Calculated properties

Compound & System & Method & Remark & Result \\
\hline
gas-phase silylation Cu(iPr-amd) + Si2H6 → Cu(SiH3) + SiH3N(C(CH3)(NCH(CH3)2))(CH(CH3)2) & iPr-amd: N,N'-diisopropylacetamidinate & transition-state theory with Eckart tunneling on PBE0-D3(BJ)//ωB97X-D3(BJ) & not checked against measurements; overstated, as the saddle lies below the reactants & log10 k at 100 °C (high-pressure limit, k in cm³ molecule⁻¹ s⁻¹) -9.6; log10 k at 200 °C (high-pressure limit, k in cm³ molecule⁻¹ s⁻¹) -10.5; log10 k at 300 °C (high-pressure limit, k in cm³ molecule⁻¹ s⁻¹) -11.3; log10 k at 400 °C (high-pressure limit, k in cm³ molecule⁻¹ s⁻¹) -11.9 \\
the gas-phase protolysis SiCl4 + H2O2 → SiCl3OOH + HCl & - & transition-state theory with Eckart tunneling on PW6B95-D3(BJ)//ωB97X-D3(BJ) & the same calculation in ωB97M-V missed its lab check on rates & log10 k at 100 °C (high-pressure limit, k in cm³ molecule⁻¹ s⁻¹) -28.1; log10 k at 200 °C (high-pressure limit, k in cm³ molecule⁻¹ s⁻¹) -25.0; log10 k at 300 °C (high-pressure limit, k in cm³ molecule⁻¹ s⁻¹) -23.0; log10 k at 400 °C (high-pressure limit, k in cm³ molecule⁻¹ s⁻¹) -21.6 \\
gas-phase protolysis SiH3N(CH3)2 + HCOOH → SiH2(N(CH3)2)(OCHO) + H2 & - & transition-state theory with Eckart tunneling on r2SCAN-D4//ωB97X-D3(BJ) & the same calculation in ωB97M-V missed its lab check on rates & log10 k at 100 °C (high-pressure limit, k in cm³ molecule⁻¹ s⁻¹) -24.0; log10 k at 200 °C (high-pressure limit, k in cm³ molecule⁻¹ s⁻¹) -22.1; log10 k at 300 °C (high-pressure limit, k in cm³ molecule⁻¹ s⁻¹) -20.9; log10 k at 400 °C (high-pressure limit, k in cm³ molecule⁻¹ s⁻¹) -20.0 \\
the gas-phase abstraction SiH(CH3)3 + H → SiH(CH2)(CH3)2 + H2 & - & transition-state theory with Eckart tunneling on CCSD(T)//ωB97X-D3(BJ) & this method's rates of abstraction were about tenfold off measurements & log10 k at 100 °C (high-pressure limit, k in cm³ molecule⁻¹ s⁻¹) -15.6; log10 k at 200 °C (high-pressure limit, k in cm³ molecule⁻¹ s⁻¹) -14.6; log10 k at 300 °C (high-pressure limit, k in cm³ molecule⁻¹ s⁻¹) -13.9; log10 k at 400 °C (high-pressure limit, k in cm³ molecule⁻¹ s⁻¹) -13.3 \\
the gas-phase protolysis MoOCl4 + HCOOH → MoO(HCOO)Cl3 + HCl & - & transition-state theory with Eckart tunneling on ωB97M-V//ωB97X-D3(BJ) & this method missed its lab check on rates; overstated, as the saddle lies below the reactants & log10 k at 100 °C (high-pressure limit, k in cm³ molecule⁻¹ s⁻¹) -12.8; log10 k at 200 °C (high-pressure limit, k in cm³ molecule⁻¹ s⁻¹) -13.0; log10 k at 300 °C (high-pressure limit, k in cm³ molecule⁻¹ s⁻¹) -13.0; log10 k at 400 °C (high-pressure limit, k in cm³ molecule⁻¹ s⁻¹) -13.1 \\
gas-phase reaction CH3CH2OH + cyclo[OSiH2OSiH2OSiH2] → CH3CH2OSiH2OSiH2OSiH2OH & second reactant: a molecular model of a siloxane ring of three Si; surface modeled: silica & transition-state theory with Eckart tunneling on PBE0-D3(BJ)//ωB97X-D3(BJ) & not checked against measurements & log10 k at 100 °C (high-pressure limit, k in cm³ molecule⁻¹ s⁻¹) -25.3; log10 k at 200 °C (high-pressure limit, k in cm³ molecule⁻¹ s⁻¹) -23.0; log10 k at 300 °C (high-pressure limit, k in cm³ molecule⁻¹ s⁻¹) -21.5; log10 k at 400 °C (high-pressure limit, k in cm³ molecule⁻¹ s⁻¹) -20.4 \\
gas-phase reaction HfCl4 + SiF(OSiH3)3 → HfCl3F + SiCl(OSiH3)3 & second reactant: a molecular model of a fluoride; surface modeled: silica & transition-state theory with Eckart tunneling on r2SCAN-D4//ωB97X-D3(BJ) & not checked against measurements; another of the model's groups binds in the highest saddle, which may lie too low & log10 k at 100 °C (high-pressure limit, k in cm³ molecule⁻¹ s⁻¹) -23.7; log10 k at 200 °C (high-pressure limit, k in cm³ molecule⁻¹ s⁻¹) -22.1; log10 k at 300 °C (high-pressure limit, k in cm³ molecule⁻¹ s⁻¹) -21.1; log10 k at 400 °C (high-pressure limit, k in cm³ molecule⁻¹ s⁻¹) -20.3 \\
the gas-phase abstraction Ru(C6H6)(chd) + Cl → Ru(cyclo[CH2CHCHCHCHCH])(C6H6) + HCl & chd: 1,3-cyclohexadiene & transition-state theory with Eckart tunneling on ωB97M-V//ωB97X-D3(BJ) & not checked against measurements; in ωB97M-V at 300 °C it's limited by collisions, so only an upper bound; overstated, as the saddle lies below the reactants & log10 k at 100 °C (high-pressure limit, k in cm³ molecule⁻¹ s⁻¹) -9.4; log10 k at 200 °C (high-pressure limit, k in cm³ molecule⁻¹ s⁻¹) -9.4; log10 k at 300 °C (high-pressure limit, k in cm³ molecule⁻¹ s⁻¹) -9.3; log10 k at 400 °C (high-pressure limit, k in cm³ molecule⁻¹ s⁻¹) -9.3 \\
CuCl + H$_{2}$ → CuH$_{2}$Cl (gas phase, oxidative addition) & - & transition-state theory with Eckart tunneling on PBE0-D3(BJ)//ωB97X-D3(BJ) & the same calculation in ωB97M-V missed its lab check on rates; needs a change of spin, so may be far slower; may be far slower at low pressure; a path in another spin may be far faster & log10 of the triplet-channel high-pressure limiting rate coefficient in cm³ molecule⁻¹ s⁻¹ at 100 °C -51.4; log10 of the triplet-channel high-pressure limiting rate coefficient in cm³ molecule⁻¹ s⁻¹ at 200 °C -42.7; log10 of the triplet-channel high-pressure limiting rate coefficient in cm³ molecule⁻¹ s⁻¹ at 300 °C -37.0; log10 of the triplet-channel high-pressure limiting rate coefficient in cm³ molecule⁻¹ s⁻¹ at 400 °C -32.9 \\
IrH(CO)$_{3}$ + NH$_{3}$ → IrH$_{2}$(NH$_{2}$)(CO)$_{3}$ (gas phase, oxidative addition) & - & transition-state theory with Eckart tunneling on ωB97M-V//ωB97X-D3(BJ) & this method missed its lab check on rates; may be far slower at low pressure & log10 k at 100 °C (high-pressure limit, k in cm³ molecule⁻¹ s⁻¹) -30.5; log10 k at 200 °C (high-pressure limit, k in cm³ molecule⁻¹ s⁻¹) -27.0; log10 k at 300 °C (high-pressure limit, k in cm³ molecule⁻¹ s⁻¹) -24.6; log10 k at 400 °C (high-pressure limit, k in cm³ molecule⁻¹ s⁻¹) -22.9 \\
the gas-phase ligand exchange MoF6 + AlCl3 → MoClF5 + AlCl2F & - & transition-state theory with Eckart tunneling on ωB97M-V//ωB97X-D3(BJ) (ωB97X-V for some structures) & not checked against measurements; overstated, as the saddle lies below the reactants & log10 k at 100 °C (high-pressure limit, k in cm³ molecule⁻¹ s⁻¹) -14.5; log10 k at 200 °C (high-pressure limit, k in cm³ molecule⁻¹ s⁻¹) -14.4; log10 k at 300 °C (high-pressure limit, k in cm³ molecule⁻¹ s⁻¹) -14.4; log10 k at 400 °C (high-pressure limit, k in cm³ molecule⁻¹ s⁻¹) -14.3 \\
the gas-phase silylation SnCl4 + Si2H6 → Sn(SiH3)Cl3 + SiH3Cl & - & transition-state theory with Eckart tunneling on PBE0-D3(BJ)//ωB97X-D3(BJ) & not checked against measurements & log10 k at 100 °C (high-pressure limit, k in cm³ molecule⁻¹ s⁻¹) -35.8; log10 k at 200 °C (high-pressure limit, k in cm³ molecule⁻¹ s⁻¹) -31.2; log10 k at 300 °C (high-pressure limit, k in cm³ molecule⁻¹ s⁻¹) -28.1; log10 k at 400 °C (high-pressure limit, k in cm³ molecule⁻¹ s⁻¹) -26.0 \\